Computed values

Formula  Symmetry  System  Method  Remark  Density of states within about 0.2 eV of the Fermi energy [states/eV per atom]
Ta4C5  I4/m, no. 87  -  optB86b-vdW  -  0.379
Li4NiPdAs4(100) surface  C2/m, no. 12  6.3 Å thick  DFT (r2SCAN)  -  0.191
NiB (nickel monoboride)  -  (001) slab, ca. 9 Å thick, outermost boron exchanged for phosphorus  DFT (PBE)  -  0.320
Y2AlSi2(100) surface  Immm, no. 71  6.1 Å thick  DFT (r2SCAN)  doubtful  0.607
FeNiB2(010) surface  Pmn21, no. 31  10.4 Å thick  DFT (PBE)  doubtful  0.770
TiSnS4  P2/m  sheet, 4 layers  DFT (PBE)  doubtful  0.168
IrO2 (iridium dioxide)  P42/mnm, no. 136  (001) slab, 7.9 Å thick  DFT (PBE)  -  0.856
NiTeSe(11-20) surface  P3m1, no. 156  7.4 Å thick  DFT (r2SCAN)  -  0.618